Computed values

Task: estimate the LAK result for AlIn2GaO6 [R3] (remark: doubtful: it includes the strain energy of another functional's geometry).
Answer: formation energy -2.33 eV per atom

Q: What does LAK give for MgZn5S2Se3Te [Pm, No. 6] (remark: doubtful: it includes the strain energy of another functional's geometry)?
A: The formation energy is -0.96 eV per atom.

Task: estimate the rev-vdW-DF2 result for ordered Sn0.125Ge0.875Se0.625Te0.125S0.25 [Pm, No. 6].
Answer: formation energy -0.28 eV per atom

Task: estimate the SevenNet-l3i5 (machine-learned potential) result for ordered Sb2Se1.5Te1.5 [C2/m, No. 12] (remark: doubtful: it includes the strain energy of another functional's geometry).
Answer: formation energy -0.19 eV per atom

Task: estimate the PW91 result for ordered ZnS0.5Se0.5 [Pmc2_1, No. 26].
Answer: formation energy -0.75 eV per atom

Task: estimate the PBE result for GeSi5 [Imm2, No. 44] (remark: doubtful: it includes the strain energy of another functional's geometry).
Answer: formation energy 0.01 eV per atom

Q: What does MACE-MPA-0 (machine-learned potential) give for monoclinic InGaO3 [C2/m]?
A: The formation energy is -1.89 eV per atom.

Q: What does SCAN give for ordered Zn0.5Hg0.5B2CSi [Pm, No. 6] (remark: doubtful: it includes the strain energy of another functional's geometry)?
A: The formation energy is 0.43 eV per atom.

Task: estimate the LDA result for CuO [P4_2/mmc, No. 131] (remark: doubtful: it includes the strain energy of another functional's geometry).
Answer: formation energy -0.77 eV per atom
Measurements on CuO (monoclinic, C2/c) find a formation enthalpy of -155.2 kJ/mol (298 K).

Q: What does PET-OMat-S (machine-learned potential) give for Ti6CN5 [C2/m]?
A: The formation energy is -1.65 eV per atom.

Q: What does PET-OMAD-S (machine-learned potential) give for rocksalt ScN [Fm-3m, No. 225]?
A: The formation energy is -2.11 eV per atom.
Experiment gives ScN (Fm-3m) a formation enthalpy of -313.8 kJ/mol (cubic, 298 K).

Task: estimate the PBE+D3(BJ) result for Cd2HgSSe2 [Imm2, No. 44] (remark: doubtful: it includes the strain energy of another functional's geometry).
Answer: formation energy -0.43 eV per atom

Task: estimate the r2SCAN result for 4H-SiC.
Answer: formation energy -0.36 eV per atom
Experimentally, it has a formation enthalpy of -66.6 kJ/mol (4H).

Q: What does PET-OMat-S (machine-learned potential) give for PtPd2NiSi3Ge [Pm, No. 6]?
A: The formation energy is -0.50 eV per atom.

Task: estimate the LDA result for ordered AlAs0.25P0.75 [P-43m, No. 215].
Answer: formation energy -0.57 eV per atom

Task: estimate the r2SCAN result for In2GaN2As [Imm2, No. 44] (remark: doubtful: it includes the strain energy of another functional's geometry).
Answer: formation energy -0.08 eV per atom